With one-shot HSE06 on r2SCAN+rVV10 orbitals and geometries, we obtain for an unsupported (010) nanosheet comprising 6 cationic layers of orthorhombic Pca21-Hf0.5Zr0.5O2 (polar axis c, Hf and Zr in alternate planes, at -1.5% biaxial strain, bare) (remark: not checked against measurements) an E_surf (mean of both faces, relative to the equally strained crystal) of 1.90 J/m2, a ΔE vs. unstrained bulk m-phase (P21/c) of 596.5 meV per cation and a parent-crystal energy at the film's strain, referenced to the bulk monoclinic P21/c phase at zero strain of 86.5 meV per cation.

Calculations on an unsupported (110) nanosheet comprising 8 cationic layers of orthorhombic Pca21-ZrO2 (polar axis c, with 3 × (O added as a peroxide) on each face per 37 Å² cell) with LDA on r2SCAN+rVV10 geometries (remark: not checked against measurements) yield an E_surf (mean of both faces, relative to the crystal and free O2 at 0 K) of 1.72 J/m2, an E_rel w.r.t. monoclinic P21/c bulk and O2(g) at 0 K of 537.4 meV per cation, an E_rel of the parent crystal (reference: bulk monoclinic P21/c) of 40.1 meV per cation, a ΔE_rxn for bare film + O2 → surface peroxide, per O added (negative if exothermic) of -0.006 eV and an absolute electrostatic potential energy difference between the vacuum regions on either side of the slab of 0.00 eV.

Calculations on an unsupported (010) nanosheet comprising 6 cationic layers of orthorhombic Pca21-HfO2 (polar axis c, with 2 HF taken up on each face per 26 Å² cell) with PBEsol on r2SCAN+rVV10 geometries (remark: not checked against measurements) yield an E_surf (mean of both faces, relative to the crystal and free HF at 0 K) of -0.82 J/m2, an E_rel w.r.t. monoclinic P21/c bulk and HF(g) at 0 K of -163.6 meV per cation, an E_rel of the parent crystal (reference: bulk monoclinic P21/c) of 60.0 meV per cation and a binding energy per adsorbed HF relative to the pristine film (negative for favorable binding) of -2.244 eV.